{"compound": "RuAl", "space_group": "Pm-3m", "system": "titanium atoms randomly occupying aluminum lattice sites, 11.8 defects per 100 lattice sites, i.e. 24% of the Al sublattice", "method": "DFT (PBEsol)", "shortest Ti–Ti distance [Å]": 3.02, "d_min(Ti–Al) [Å]": 2.91, "d_min(Ti–Ru) [Å]": 2.55, "shortest Al–Al distance [Å]": 2.94, "d_min(Al–Ru) [Å]": 2.56, "shortest Ru–Ru distance [Å]": 2.92}